{"compound": "V₅Ru₆Zn(010) surface", "space_group": "Cmmm", "system": "6.3 Å film", "method": "GGA-PBEsol", "density of states within about 0.2 eV of the Fermi level [states/eV per atom]": 1.145}
{"compound": "NbWGe₄(110) surface", "space_group": "C2/m", "system": "12.4 Å film", "method": "DFT-LDA", "density of states within about 0.2 eV of the Fermi level [states/eV per atom]": 0.488}
{"compound": "WCo₃", "system": "thin film exposing the (100) face, about 8 Å thick ({0001} on the underlying hexagonal axes), with Ir for the outermost Co", "method": "HISS", "density of states within about 0.2 eV of the Fermi level [states/eV per atom]": 0.302, "spin polarisation near the Fermi level [%]": -4.74, "largest spin moment on one atom [μB]": 1.696}
{"compound": "Ta₅Mo₂(001) surface", "space_group": "C2/m", "system": "14.3 Å film", "method": "optB88-vdW", "density of states within about 0.2 eV of the Fermi level [states/eV per atom]": 0.859}